First-principles data

HSE06-D3(BJ)//r2SCAN+rVV10 run on hydroxylated α-cristobalite SiO2(101) with 4.9 single silanols per nm², reaction O-Sb(OEt)2* + H2O + H2O → O-Sb(OH)(OEt)* + EtOH + H2O (co-reactant's ligand exchange; following O-H* + Sb(OEt)3 → O-Sb(OEt)2* + EtOH; the grafted Sb is bonded to one O of the surface), 1.63 nm² cell (remark: not checked against measurements) finished: adsorption energy of both molecules together, before reaction, negative if bound = -1.32 eV, E_rxn (separated products vs. separated reactants) = 0.27 eV, reaction energy for the lowest-energy site found, between separated reactants and separated products = 0.12 eV, reaction energy excluding product desorption (separated reactants to adsorbed products) = -0.51 eV, E_des (both gaseous products together) = 0.78 eV